Simulation summary

When the neutral V_Na defect (site 4 of 4) in Na4Mg4Sb3P [Cm] (cell size N_atoms = 48) is calculated with HSE06 (remark: doubtful), the total spin moment ms of the cell is 1 Bohr magnetons.